Calculated properties

Formula  System  Functional  Remark  Result
gaseous TaHCl2  name: dichlorohydridotantalum  PBE0-D3(BJ)//ωB97X-D3(BJ)  not checked against measurements  vertical ionization energy 8.10 eV; adiabatic ionization energy 7.81 eV; vertical electron affinity 0.88 eV
gaseous AlH2(SiH3)  name: dihydrido(silyl)aluminium  r2SCAN-D4//ωB97X-D3(BJ)  not checked against measurements  vertical ionization energy 9.62 eV; adiabatic ionization energy 8.75 eV; vertical electron affinity 0.76 eV; adiabatic electron affinity 1.01 eV; anion vertical detachment energy 1.57 eV
gaseous MoO2Et  name: ethyldioxomolybdenum  B2GP-PLYP-D3(BJ)//ωB97X-D3(BJ)  not checked against measurements  vertical ionization energy 8.05 eV; adiabatic ionization energy 7.99 eV; vertical electron affinity 1.14 eV; adiabatic electron affinity (the anion is rearranged) 2.70 eV; anion vertical detachment energy (the anion is rearranged) 3.32 eV
gaseous PCl2(NHMe)  name: dichloro(methylamino)phosphine  ωB97M-V//ωB97X-D3(BJ)  not checked against measurements  vertical ionization energy 9.88 eV; adiabatic ionization energy 8.86 eV; adiabatic electron affinity (the anion is in loosely held pieces) 0.97 eV; anion vertical detachment energy (the anion is in loosely held pieces) 3.62 eV
gaseous WSF2  name: difluorosulfidotungsten  CCSD(T)//ωB97X-D3(BJ)  not checked against measurements  vertical ionization energy 8.84 eV; adiabatic ionization energy 8.79 eV; vertical electron affinity 1.27 eV; adiabatic electron affinity 1.66 eV; anion vertical detachment energy 2.13 eV
gaseous IrF3  name: iridium trifluoride  ωB97M-V//ωB97X-D3(BJ)  not checked against measurements  vertical ionization energy 11.21 eV; vertical electron affinity 2.48 eV
gaseous IrO  name: iridium monoxide  B2GP-PLYP-D3(BJ)//ωB97X-D3(BJ)  not checked against measurements; a ground state's spin is unsure  vertical ionization energy 9.45 eV; adiabatic ionization energy 9.46 eV
gaseous MoCp(CO)  name: carbonyl(cyclopentadienyl)molybdenum  CCSD(T)//ωB97X-D3(BJ)  a ground state's spin is unsure  vertical ionization energy 6.69 eV; adiabatic ionization energy 6.50 eV
gaseous Mo(NtBu)Br  name: bromo(tert-butylimido)molybdenum  B2GP-PLYP-D3(BJ)//ωB97X-D3(BJ)  not checked against measurements; spin-contaminated  vertical ionization energy 7.90 eV; adiabatic ionization energy 7.22 eV; vertical electron affinity 1.26 eV; adiabatic electron affinity 1.37 eV; anion vertical detachment energy 1.42 eV
gaseous COBr  name: bromooxocarbon  r2SCAN-D4//ωB97X-D3(BJ)  not checked against measurements  vertical ionization energy 10.36 eV; vertical electron affinity 2.05 eV; adiabatic electron affinity (the anion is in loosely held pieces) 3.16 eV; anion vertical detachment energy (the anion is in loosely held pieces) 3.46 eV
gaseous Cu(PMe3)  name: (trimethylphosphine)copper  PBE0-D3(BJ)//ωB97X-D3(BJ)  not checked against measurements  vertical ionization energy 5.21 eV; adiabatic ionization energy 5.11 eV; adiabatic electron affinity (the anion is in loosely held pieces) 0.52 eV; anion vertical detachment energy (the anion is in loosely held pieces) 1.30 eV
gaseous In(SH)3  name: tris(sulfanyl)indium  B2GP-PLYP-D3(BJ)//ωB97X-D3(BJ)  not checked against measurements  vertical ionization energy 9.74 eV; adiabatic ionization energy 9.14 eV; vertical electron affinity 0.34 eV; adiabatic electron affinity 1.48 eV; anion vertical detachment energy 2.51 eV